Simulation summary

HSE06 predicts that the (11-20) surface of LaAgSeTe (R-3m) (11.8 Å film) has a calculated E_gap of 2.29 eV. r2SCAN+rVV10 predicts that a neutral Se-on-W antisite defect (site 2 of 2) in W3NbS6Se2 (P-6m2, no. 187) (36-atom host supercell) has an average outward displacement of the defect's nearest neighbors of 0.128 angstrom and a maximum host-atom displacement of 0.175 angstrom. MS0 gives the (001) facet of ZrRb2Cl2I4 (C2/m, no. 12) (slab thickness = 12.8 Å) (remark: doubtful: it includes the strain energy of another functional's geometry) a γ_surf of 0.05 J/m^2. PBEsol predicts that the nickel silicide NiSi (Pmmn, no. 59) has an electronic DOS in a window of about ±0.2 eV centered on the Fermi energy of 0.274 states/eV per atom and a mean magnitude of the group velocity on the Fermi surface of 5.909 10⁵ m/s. PBEsol gives a neutral Co vacancy in WMoIr3Co3 intermetallic (P-6m2, no. 187) (24-atom host supercell) an electronic DOS in a window of about ±0.4 eV centered on the Fermi energy of 0.791 states/eV per atom, a near-EF spin polarization of -0.09 % and a max. atomic spin moment ms of 0.509 μ_B. PBEsol predicts that the (010) facet of La3Co2Ni4 intermetallic (C2/m, no. 12) (slab thickness = 5.9 Å) (remark: doubtful: the cell isn't fully relaxed) has a γ_surf of 1.60 J/m^2. MACE-MPA-0 (machine-learned potential) predicts that LiRhS2 (P-3m1) has a bulk modulus of 71 GPa. HSE12s gives the (110) surface of Li2CaI4 (C2/m) (8.6 Å film) a VBM depth below vacuum of 7.22 eV.